We ran PBEsol on CaMgNi<sub>2</sub>In<sub>4</sub> (No. 38) and found that its bulk modulus is 72 GPa. We ran PBEsol on Zr<sub>6</sub>AlAs<sub>2</sub> (No. 189) and found that its bulk modulus is 127 GPa. We ran rVV10 on TaWS3Se (Pm) and found that its bulk modulus is 55 GPa. When Hf<sub>3</sub>VSe<sub>6</sub>Te<sub>2</sub> (No. 6) is calculated with rVV10, the bulk modulus is 34 GPa. We ran PET-OMAD-S (machine-learned potential) on HfPd4Al3 (R-3m) and found that its bulk modulus is 156 GPa. When BeZn<sub>3</sub>S<sub>4</sub> (No. 215) is calculated with r²SCAN, the bulk modulus is 85 GPa. We ran PET-OMat-S (machine-learned potential) on Hg<sub>2</sub>Mo<sub>2</sub>NiIr<sub>3</sub> (No. 107) and found that its bulk modulus is 190 GPa. When LaPt<sub>4</sub>Ga<sub>6</sub> (No. 187) is calculated with PBEsol, the bulk modulus is 146 GPa. When MnIrCoPb (No. 44) is calculated with PBEsol, the bulk modulus is 186 GPa. We ran MEAM (force field) on CoPt (P4/nmm) and found that its bulk modulus is 232 GPa. We ran PBEsol on Mg<sub>6</sub>RhAg<sub>2</sub> (No. 164) and found that its bulk modulus is 62 GPa. We ran r²SCAN on Zr<sub>2</sub>SiGeO<sub>8</sub> (No. 119) and found that its bulk modulus is 219 GPa. We ran PBEsol on Co<sub>5</sub>Se<sub>8</sub> (No. 216) and found that its bulk modulus is 73 GPa. When In<sub>3</sub>NAsSb (No. 8) is calculated with PBEsol, the bulk modulus is 58 GPa. When Na<sub>3</sub>Sr<sub>3</sub>Sb<sub>2</sub>Bi (No. 189) is calculated with PBEsol, the bulk modulus is 30 GPa. When Co<sub>3</sub>NiCu<sub>3</sub> (No. 44) is calculated with EAM (force field), the bulk modulus is 140 GPa.